- MgRhZr2 (space group P4mm, no. 99), at 3 GPa: optB88-vdW calculated E_gap 0.0 eV
- CaGa2Te4 (space group Cccm): DFT (PBEsol) calculated E_gap 0.1 eV